We ran PET-OMat-S (machine-learned potential) on SnSi2 (I4/mmm) (at 3 GPa) and found that its enthalpy difference with respect to the Imma structure is 173.9 meV per atom.